compound & space group & method & remark & average electron speed at the Fermi level [10⁵ m/s] \\
\hline
Y$_{2}$IrZn & P4/mmm & DFT-HSE06 & doubtful & 5.505 \\